Calculated properties

wurtzite GaN (space group P63mc), Fe on Ga's site next to interstitial H, charge +1, spin 5/2, about C3v symmetry, nucleus: Ga with 4 N at 1.90 to 2.01 Å and 1 Fe at 2.65 Å, 2.65 Å from the atom with the most spin, mean of 3 alike / HSE06 hybrid DFT (remark: the sign means little, as η is near 1) / ⁶⁹Ga quadrupole coupling constant: -24.8 MHz / η_EFG: 0.99